Formula & Space group & System & measured & Theory & Remark & E$_{f}$ [eV per atom] \\
\hline
ordered Hf$_{0.5}$Zr$_{0.5}$Cl$_{4}$ & No. 3 & - & - & DFT (r2SCAN) & doubtful: it includes the strain energy of another functional's geometry & -2.1 \\
Sn3Ge3Se3TeS2 & Amm2 & - & - & DFT (PBEsol) & - & -0.3 \\
GaSbSe$_{2}$Te & No. 8 & 2D sheet, 1L & - & DFT (LDA) & doubtful: it includes the strain energy of another functional's geometry & -0.2 \\
BiGe$_{2}$Sb$_{3}$Se$_{6}$Te$_{2}$ & No. 8 & - & - & optB88-vdW & doubtful: it includes the strain energy of another functional's geometry & -0.1 \\
ordered Sc$_{0.8}$Al$_{0.2}$N & No. 12 & - & - & SCAN & doubtful: it includes the strain energy of another functional's geometry & -2.0 \\
K$_{4}$P$_{3}$ & No. 63 & - & - & PET-MAD-S 1.6 (machine-learned potential) & - & -0.5 \\
AlAs$_{4}$B$_{3}$In$_{4}$Sb$_{4}$ & No. 44 & - & - & DFT (PBE) & - & 0.2 \\
ordered Hf$_{0.5}$Zr$_{0.5}$STe & No. 156 & - & - & DFT (LDA) & doubtful: it includes the strain energy of another functional's geometry & -1.3 \\
AsH$_{5}$O$_{10}$P$_{2}$ & No. 2 & - & - & DFT (r2SCAN) & doubtful: it includes the strain energy of another functional's geometry & -1.6 \\
Ni$_{12}$Pd$_{2}$Pt & No. 12 & - & - & MACE-MPA-0 (machine-learned potential) & - & 0.1 \\
ordered Sc$_{0.5}$Al$_{0.5}$N & No. 33 & - & - & DFT (LDA) & doubtful: it includes the strain energy of another functional's geometry & -2.0 \\
AlGaSe$_{3}$ & No. 9 & - & - & DFT (PBEsol) & - & -0.7 \\
BGaNSb & No. 31 & - & - & MACE-MPA-0 (machine-learned potential) & - & 0.1 \\
aluminum antimonide & No. 166 & - & AlSb (zincblende, F-43m): formation enthalpy -50.2 kJ/mol (300 K) & PBE+D3(BJ) & - & 0.2 \\
AgCuGa$_{4}$Li$_{2}$S$_{8}$ & No. 38 & - & - & SevenNet-0 (machine-learned potential) & - & -0.8 \\
GaSbTe3 & R3m & sheet, 1 layer & - & DFT (LDA) & - & -0.1 \\